{"formula": "SnTaSe2", "sg": "P-6m2", "xc": "r²SCAN+rVV10, for the best-conducting or the mean polarisation", "remark": "above a zero of ε1 at 1.55 eV that is too damped to count", "ħω_p of the lowest plasmon (most conductive polarisation or polarisation average) [eV]": 20.07}
{"formula": "SrZn2Sn2", "sg": "I4/mmm", "case": "wavelength: 800, thickness: 10", "xc": "PBEsol, for the best-conducting or the mean polarisation", "ħω_p of the lowest plasmon (most conductive polarisation or polarisation average) [eV]": 12.04}
{"formula": "Ti2AlC MAX phase", "case": "wavelength: 800, thickness: 10", "xc": "PBEsol, for the best-conducting or the mean polarisation", "remark": "above a zero of ε1 at 1.59 eV that is too damped to count", "ħω_p of the lowest plasmon (most conductive polarisation or polarisation average) [eV]": 16.38}
{"formula": "1T-TaTe2", "sg": "P-3m1", "xc": "r²SCAN+rVV10, for the best-conducting or the mean polarisation", "ħω_p of the lowest plasmon (most conductive polarisation or polarisation average) [eV]": 18.59}
{"formula": "HgTi2Si2N5", "sg": "P-3m1", "xc": "r²SCAN+rVV10, for the best-conducting or the mean polarisation", "ħω_p of the lowest plasmon (most conductive polarisation or polarisation average) [eV]": 12.33}
{"formula": "Mg2Ru2Al", "sg": "I4/mmm", "case": "wavelength: 633, thickness: 10", "xc": "PBEsol, for the best-conducting or the mean polarisation", "remark": "above a zero of ε1 at 2.59 eV that is too damped to count", "ħω_p of the lowest plasmon (most conductive polarisation or polarisation average) [eV]": 18.43}
{"formula": "Pt3CuAl8", "sg": "R-3m", "case": "wavelength: 532, thickness: 10", "xc": "r²SCAN, for the best-conducting or the mean polarisation", "remark": "above a zero of ε1 at 2.97 eV that is too damped to count", "ħω_p of the lowest plasmon (most conductive polarisation or polarisation average) [eV]": 17.89}
{"formula": "NaTiTaS4", "sg": "P2/m", "case": "wavelength: 633, thickness: 10", "xc": "PBEsol, for the best-conducting or the mean polarisation", "ħω_p of the lowest plasmon (most conductive polarisation or polarisation average) [eV]": 19.53}
{"formula": "Ta3N4", "sg": "Pm-3m", "case": "wavelength: 633, thickness: 20", "xc": "PBE, for the best-conducting or the mean polarisation", "ħω_p of the lowest plasmon (most conductive polarisation or polarisation average) [eV]": 1.89}
{"formula": "Li2RhCu", "sg": "P-6m2", "case": "wavelength: 633, thickness: 10", "xc": "r²SCAN, for the best-conducting or the mean polarisation", "ħω_p of the lowest plasmon (most conductive polarisation or polarisation average) [eV]": 8.39}
{"formula": "AcHfO3", "sg": "Pm-3m", "xc": "r²SCAN, for the best-conducting or the mean polarisation", "ħω_p of the lowest plasmon (most conductive polarisation or polarisation average) [eV]": 2.42}
{"formula": "ZrCl3 (zirconium(III) chloride)", "sg": "P6_3/mcm", "case": "wavelength: 633, thickness: 10", "xc": "PBE, for the best-conducting or the mean polarisation", "ħω_p of the lowest plasmon (most conductive polarisation or polarisation average) [eV]": 2.16}
{"formula": "Sr2As", "sg": "I4/mmm", "xc": "r²SCAN+rVV10, for the best-conducting or the mean polarisation", "remark": "above a zero of ε1 at 0.69 eV that is too damped to count", "ħω_p of the lowest plasmon (most conductive polarisation or polarisation average) [eV]": 9.97}
{"formula": "Mg6IrAl2", "sg": "P-62m", "xc": "r²SCAN, for the best-conducting or the mean polarisation", "ħω_p of the lowest plasmon (most conductive polarisation or polarisation average) [eV]": 12.32}
{"formula": "CaIn6Sn", "sg": "Fm-3m", "xc": "r²SCAN, for the best-conducting or the mean polarisation", "ħω_p of the lowest plasmon (most conductive polarisation or polarisation average) [eV]": 11.59}
{"formula": "PtZnSn", "sg": "R-3m", "xc": "r²SCAN+rVV10, for the best-conducting or the mean polarisation", "remark": "above a zero of ε1 at 2.92 eV that is too damped to count", "ħω_p of the lowest plasmon (most conductive polarisation or polarisation average) [eV]": 14.59}